- sublimation 1/2 Mg2(C9H21Si2)4(s) → MgC18H42Si4(g) (C9H21Si2 has SMILES C[Si](C)(C)C=C[CH-][Si](C)(C)C), molecular lattice, space group P21, primitive-cell Z = 2: PBE0-D4//rev-vdW-DF2 (remark: the same calculation in rev-vdW-DF2 missed its lab check on differences between like compounds) static sublimation energy (no vibrations) 151.6 kJ/mol, sublimation enthalpy at 298 K (estimated as the static energy minus 2RT) 146.6 kJ/mol
- solid Al(C8H11N2)2(Me) (C8H11N2 has SMILES CC(C)N=Cc1ccc[n-]1), molecular crystal, space group P21/c, 8 formula units per primitive cell: PBE0-D4//rev-vdW-DF2 (remark: the same calculation in rev-vdW-DF2 missed its lab check on differences between like compounds) static sublimation energy (no vibrations) 123.6 kJ/mol, sublimation enthalpy at 298 K (estimated as the static energy minus 2RT) 118.7 kJ/mol, D4 dispersion part of the static sublimation energy 127.3 kJ/mol
- solid Cr(C8H11)2 (C8H11 has SMILES CC1(C)C=C[CH-]C=C1), molecular lattice, space group P212121, primitive-cell Z = 4: rev-vdW-DF2 (remark: this method missed its lab check on differences between like compounds; this functional's sublimation energies depend on the pseudopotentials) static sublimation energy (no vibrations) 95.3 kJ/mol, sublimation enthalpy at 298 K (estimated as the static energy minus 2RT) 90.3 kJ/mol, energy to separate the crystal into unrelaxed molecules 96.7 kJ/mol, energy change of a free molecule on relaxing from its shape in the crystal -1.5 kJ/mol
- solid Ho(bipy)(hfac)3, ordered model of a disordered molecular solid, P21/c symmetry, primitive-cell Z = 8: rev-vdW-DF2 (remark: this method missed its lab check on differences between like compounds; this functional's sublimation energies depend on the pseudopotentials) static sublimation energy (no vibrations) 163.7 kJ/mol, sublimation enthalpy at 298 K (estimated as the static energy minus 2RT) 158.7 kJ/mol, energy to separate the crystal into unrelaxed molecules 178.9 kJ/mol, energy change of a free molecule on relaxing from its shape in the crystal -15.3 kJ/mol
- solid Fe(C11H16O2)(CO)3 (C11H16O2 has SMILES CC(C)(C)C(=O)OC1=CC=CCC1), P21/c phase, molecular solid, 4 formula units in each primitive cell: rev-vdW-DF2 (remark: this method missed its lab check on differences between like compounds; this functional's sublimation energies depend on the pseudopotentials) static sublimation energy (no vibrations) 112.3 kJ/mol, sublimation enthalpy at 298 K (estimated as the static energy minus 2RT) 107.3 kJ/mol, energy to separate the crystal into unrelaxed molecules 117.4 kJ/mol, energy change of a free molecule on relaxing from its shape in the crystal -5.1 kJ/mol
- sublimation Zn4(C5H9O)4(Et)4(s) → Zn4(C5H9O)4(Et)4(g) (C5H9O has SMILES [O-]CC1CCC1), I41/a phase, molecular solid, 2 formula units in each primitive cell: r2SCAN+rVV10//rev-vdW-DF2 (remark: the same calculation in rev-vdW-DF2 missed its lab check on differences between like compounds) static sublimation energy (no vibrations) 204.7 kJ/mol, sublimation enthalpy at 298 K 201.2 kJ/mol
- solid V(C8H7F3NO2)3 (C8H7F3NO2 has SMILES Cc1nc(C=C([O-])C(F)(F)F)oc1C), molecular crystal, space group P21/c, 4 formula units per primitive cell: PBE0-D4//rev-vdW-DF2 (remark: the same calculation in rev-vdW-DF2 missed its lab check on differences between like compounds) static sublimation energy (no vibrations) 142.6 kJ/mol, sublimation enthalpy at 298 K (estimated as the static energy minus 2RT) 137.6 kJ/mol, D4 dispersion part of the static sublimation energy 156.8 kJ/mol
- the sublimation Al2(C6H14NO)2(tBu)4(s) → Al2(C6H14NO)2(tBu)4(g) (C6H14NO has SMILES CC(C)(C)NCC[O-]), molecular crystal, space group P21/c, 2 formula units per primitive cell, hypothetical packing copied from the Ga analogue: r2SCAN+rVV10//rev-vdW-DF2 (remark: the same calculation in rev-vdW-DF2 missed its lab check on differences between like compounds) static sublimation energy (no vibrations) 170.0 kJ/mol, sublimation enthalpy at 298 K (estimated as the static energy minus 2RT) 165.0 kJ/mol
- crystalline MnSn(CO)5Cl3, P21/c phase, molecular solid, 8 formula units in each primitive cell: r2SCAN+rVV10//rev-vdW-DF2 (remark: the same calculation in rev-vdW-DF2 missed its lab check on differences between like compounds) static sublimation energy (no vibrations) 110.4 kJ/mol, sublimation enthalpy at 298 K 104.6 kJ/mol
- solid W(C12H21N2)2(NtBu)O (C12H21N2 has SMILES Cc1c(C(C)(C)C)n[n-]c1C(C)(C)C), molecular solid, P-1, 4 f.u. per primitive cell, assumed isostructural with the molybdenum analogue: r2SCAN-D4//rev-vdW-DF2 (remark: the same calculation in rev-vdW-DF2 missed its lab check on differences between like compounds) static sublimation energy (no vibrations) 144.9 kJ/mol, sublimation enthalpy at 298 K (estimated as the static energy minus 2RT) 139.9 kJ/mol, D4 dispersion part of the static sublimation energy 105.3 kJ/mol
- the sublimation Cu4(C6H6F9O3P)4(O2CCF3)4(s) → Cu4(C6H6F9O3P)4(O2CCF3)4(g) (C6H6F9O3P has SMILES FC(F)(F)COP(OCC(F)(F)F)OCC(F)(F)F), molecular crystal, space group C2/c, 2 formula units per primitive cell, an ordered model of a disordered crystal: r2SCAN+rVV10//rev-vdW-DF2 (remark: the same calculation in rev-vdW-DF2 missed its lab check on differences between like compounds) static sublimation energy (no vibrations) 255.9 kJ/mol, sublimation enthalpy at 298 K (estimated as the static energy minus 2RT) 250.9 kJ/mol
- sublimation Zn4(C4H10NO)4(Me)4(s) → Zn4(C4H10NO)4(Me)4(g) (C4H10NO has SMILES CCN([O-])CC), P21/c phase, molecular solid, 4 formula units in each primitive cell: PBE0-D4//rev-vdW-DF2 (remark: the same calculation in rev-vdW-DF2 missed its lab check on differences between like compounds) static sublimation energy (no vibrations) 135.0 kJ/mol, sublimation enthalpy at 298 K (estimated as the static energy minus 2RT) 130.1 kJ/mol, D4 dispersion part of the static sublimation energy 154.6 kJ/mol
- solid Dy(C5Me5)2(allyl), molecular crystal, space group I-4, 4 formula units per primitive cell: PBE0-D4//rev-vdW-DF2 (remark: the same calculation in rev-vdW-DF2 missed its lab check on differences between like compounds) static sublimation energy (no vibrations) 106.4 kJ/mol, sublimation enthalpy at 298 K (estimated as the static energy minus 2RT) 101.4 kJ/mol, D4 dispersion part of the static sublimation energy 121.6 kJ/mol
- sublimation 1/2 Dy2(C7H11O4)6(s) → DyC21H33O12(g) (C7H11O4 has SMILES CCOC(=O)C=C([O-])OCC), P-1 phase, molecular solid, 2 formula units in each primitive cell: r2SCAN-D4//rev-vdW-DF2 (remark: the same calculation in rev-vdW-DF2 missed its lab check on differences between like compounds; a free molecule wasn't fully relaxed) static sublimation energy (no vibrations) 195.6 kJ/mol, sublimation enthalpy at 298 K (estimated as the static energy minus 2RT) 190.6 kJ/mol
- solid Sc(C12H19N2)(C5H5)2 (C12H19N2 has SMILES CC(C)N=C([N-]C(C)C)C1=CC=CC1), molecular solid, P21/c, 4 f.u. per primitive cell, assumed isostructural with the yttrium analogue: rev-vdW-DF2 (remark: this method missed its lab check on differences between like compounds; this functional's sublimation energies depend on the pseudopotentials) static sublimation energy (no vibrations) 132.8 kJ/mol, sublimation enthalpy at 298 K (estimated as the static energy minus 2RT) 127.9 kJ/mol, energy to separate the crystal into unrelaxed molecules 141.7 kJ/mol, energy change of a free molecule on relaxing from its shape in the crystal -8.9 kJ/mol
- solid Mg(C5Me5)(C2H12B2N)(thf) (C2H12B2N has SMILES [BH3-][N+]([BH3-])(C)C), P21/c phase, molecular solid, 4 formula units in each primitive cell: rev-vdW-DF2 (remark: this method missed its lab check on differences between like compounds; this functional's sublimation energies depend on the pseudopotentials) static sublimation energy (no vibrations) 136.7 kJ/mol, sublimation enthalpy at 298 K 132.0 kJ/mol, energy to separate the crystal into unrelaxed molecules 145.9 kJ/mol, energy change of a free molecule on relaxing from its shape in the crystal -9.3 kJ/mol